Computed values

## ScGaN2 [Cm], (010) surface, 5.1 Å film
SG4 results
remark: doubtful: it includes the strain energy of another functional's geometry
surface energy per unit area: 1.5 J m⁻²

## AgBS2 [R3c], Sb substituting for S (4-fold site), 1 in 12
HSE06 results
remark: doubtful: it includes the strain energy of another functional's geometry
substitutional energy: 2.7 eV

## ZnInAlTe4 [I-4], Tl substituting for In, 1 in 8
LDA results
remark: doubtful: it includes the strain energy of another functional's geometry
substitutional energy: 0.7 eV

## TiMo3N4 [P63/mmc, hexagonal], substitutional sulfur on the nitrogen site (S_N) (next to 6 Mo), 1 in every 16 substituted
LDA results
remark: doubtful: it includes the strain energy of another functional's geometry
substitutional energy: 2.5 eV

## Li3NbO4(110) surface [Pmn21, orthorhombic], 8.5 Å slab
HISS results
conduction band minimum below the vacuum level: 0.8 eV

## Zr2PdGe2 [P4/mbm, tetragonal], neutral vacant germanium site (Va_Ge), periodic cell with 30 atoms
HSE06 results
average DOS within approximately ±0.4 eV of the Fermi level: 0.398 states/eV per atom

## Pb4O2SBr2(010) surface [C2/m, monoclinic], 6.1 Å slab
GGA-PBEsol results
IP: 5.0 eV

## Ba4NiO6 [R-3c, rhombohedral], neutral lithium interstitial (Li_i), periodic cell with 44 atoms
r²SCAN results
maximum host-atom displacement Δr_max: 1.227 Å

## ScFeCo2Sb2(010) surface [Pmn21, orthorhombic], 8.2 Å slab
HISS results
remark: doubtful
workfunction: 3.5 eV

## orthorhombic ZnGeN2 [Pna21, orthorhombic], substitutional tungsten on the zinc site (W_Zn), 1 in every 8 substituted
WC results
remark: doubtful: the moment doesn't fit the electron count, so bands are partly filled on this k-mesh
cell spin magnetic moment: 0.922 μ_B
largest single-site spin moment (m_max): 0.655 μ_B

## Ti4NiZn [P4/mmm]
r²SCAN+rVV10 results
remark: doubtful: it includes the strain energy of another functional's geometry
formation energy from the elements: -0.2 eV/atom

## D88 Ti5Si3, substitutional rhodium on the titanium site (Rh_Ti) (8-fold site), 1 in every 20 substituted
r²SCAN results
substitutional energy: 0.1 eV

## V2S [P4/nmm, tetragonal], sheet, 1 ML
HSE06+D3(BJ) results
workfunction: 4.2 eV

## Rb2SrCaAs2 [P-4m2, tetragonal], substitutional antimony on the arsenic site (Sb_As), 1 in every 8 substituted
AM05 results
remark: doubtful: it includes the strain energy of another functional's geometry
substitutional energy: 0.1 eV

## SrAu2Sn2(100) surface [P4/nmm, tetragonal], 4.6 Å slab
PET-OMat-S (machine-learned potential) results
surface energy per unit area: 0.5 J m⁻²

## Zn2SnGeAs4 [C2]
HSE06 results
calculated band gap: 0.9 eV